Calculated properties

CoIr2V in P4/mmm was studied in AM05, where its average DOS within approximately ±0.4 eV of the Fermi level equals 0.747 states/eV per atom.